First-principles data

Q: What does hybrid DFT (HSE06) give for Cu$_{2}$ZnSiSe$_{2}$Te$_{2}$ [Fmm2] (+2% uniaxial strain along [001], other dimensions held)?
A: The calculated VBM–CBM gap is 1.0 eV.